Computed values

Q: What does r²SCAN give for a (010) film of WGeSi (~8 Å thick ({001} of the parent tetragonal lattice))?
A: The density of states within about 0.2 eV of the Fermi level is 0.516 states/eV per atom.

Q: What does GGA-PBE give for Pt2Mo-type VNi2(001) surface (film 7.5 angstroms in thickness)?
A: The density of states within about 0.2 eV of the Fermi level is 1.417 states/eV per atom.

Task: estimate the PBE+D3 result for the (100) surface of ε-Ag3Sn (Pmmn) (7.1 Å film) (remark: doubtful: the k-mesh, or the interpolation on it, may be too coarse).
Answer: density of states within about 0.2 eV of the Fermi level 0.298 states/eV per atom

Q: What does GGA-PBE give for ScZn2(001) surface (No. 141) (film 5.9 angstroms in thickness)?
A: The density of states within about 0.2 eV of the Fermi level is 0.812 states/eV per atom.

Q: What does LDA give for NaMoO2(11-20) surface (No. 166) (film 7.1 angstroms in thickness)?
A: The density of states within about 0.2 eV of the Fermi level is 0.295 states/eV per atom.

Task: estimate the r²SCAN result for a (100) film of Mn2AlSb (thickness: approx. 10 Å, indexing: ordered cell, substitution: Pb for outermost Sb).
Answer: density of states within about 0.2 eV of the Fermi level 0.604 states/eV per atom, spin polarisation near the Fermi level -41.44 % and largest spin moment on one atom 3.722 μB

Q: What does LDA give for a sheet of SnCuO2 (No. 99) (2-layer stack) (remark: doubtful)?
A: The density of states within about 0.2 eV of the Fermi level is 0.297 states/eV per atom.

Task: estimate the PBE+D3(BJ) result for a sheet of ReSSe (No. 160) (5-layer stack).
Answer: density of states within about 0.2 eV of the Fermi level 0.696 states/eV per atom